DFT results

In3Al2N3P2 (010) surface (space group Cm, monoclinic), 5.4 Å thin film | optB88-vdW | E_vac − E_VBM 5.0 eV
CoPd3Si4 (space group Pm, monoclinic), gold dopant on a cobalt site, site fraction 1/4 | r2SCAN+rVV10 | ΔE_sub 1.4 eV
Ti3TaW4 (space group Cmm2, orthorhombic) | r2SCAN+SOC | calculated band gap 0.0 eV
BaSrCu2S2F2 (space group P4mm, tetragonal), neutral copper vacancy defect, 32-atom supercell | GGA-PBEsol (remark: doubtful) | total magnetic moment per cell 0.200 μB | largest atomic spin magnetic moment 0.015 μB
BaCa2Mg2Sn2 (space group R-3m), (10-11) surface, 13.0 Å film | HISS | calculated band gap 0.0 eV
Rb3PtH5 (space group P4/mbm), neutral Rb vacancy (8-fold site), 36-atom cell | HSE06 | calculated width of the largest electronic gap close to EF 3.584 eV | calculated highest occupied to lowest unoccupied eigenvalue gap 0.035 eV | total magnetic moment per cell 1 μB | largest atomic spin magnetic moment 0.349 μB
Ta3HfO8 (space group Pmmm, orthorhombic) | TPSS (remark: doubtful: it includes the strain energy of another functional's geometry) | ΔHf -2.8 eV/atom
V4AuSiC2 (11-20) surface (space group P-6m2, hexagonal), 5.8 Å thin film | GGA-PBEsol | electronic density of states near the Fermi level (within about 0.2 eV) 0.973 states/eV per atom
Ga4TeS3 (space group P3m1, trigonal), arsenic dopant on a tellurium site, site fraction 1/4 | rVV10 | calculated highest occupied to lowest unoccupied eigenvalue gap 0.000 eV
NaHgPS4 (100) surface (space group I-4, tetragonal), 9.5 Å thin film | r²SCAN (remark: doubtful: the cells may differ in a second way, such as a distortion that only some of them made, so their differences needn't come from the stated change) | CBM depth below vacuum 3.2 eV
Ca2Pd6Ga (space group C2/m, monoclinic) | LDA | electronic density of states near the Fermi level (within about 0.2 eV) 0.385 states/eV per atom
LaNiAs2 (100) surface (space group P4/nmm, tetragonal), 5.9 Å thin film | PBEsol+DMFT | calculated band gap 0.0 eV
CaMg2LaAg4 (space group R-3m, rhombohedral), neutral silver antisite on the calcium site, 32-atom supercell | LDA | electronic density of states near the Fermi level (within about 0.4 eV) 0.526 states/eV per atom
Zn2SeTe (space group P3m1, trigonal), neutral tellurium antisite on the zinc site (next to 3 Se and 1 Te), 36-atom supercell | HSE06 | average outward displacement of the defect's nearest neighbors 0.296 Å | maximum host-atom displacement 0.332 Å
LaPtInGa2 (space group P4/nmm, tetragonal) | HSE06 | calculated band gap 0.0 eV
Ba2ZnO3 (space group C2/c, monoclinic), germanium dopant on an oxygen site (site 1 of 4), site fraction 1/12 | r2SCAN+D3(BJ)-ATM | calculated width of the largest electronic gap close to EF 1.339 eV | calculated highest occupied to lowest unoccupied eigenvalue gap 1.339 eV